First-principles data

MoSe8Ti2Zr (No. 12), +3% isotropic strain within the (100) plane
functional: HSE06
density of states within about 0.4 eV of the Fermi level: 0.198 states/eV per atom
spin polarisation near the Fermi level: 64.97 %
largest spin moment on one atom: 1.831 μB

C2N2O6S2 (No. 15)
functional: r2SCAN+D3(BJ)-ATM
calculated band gap: 4.2 eV